Within hybrid DFT (HSE06), tetragonal Al$_{2}$GaInN$_{4}$ (P$\bar{4}$2m) (-1% biaxial strain parallel to (001)) is found to have a calculated VBM–CBM gap of 3.16 eV.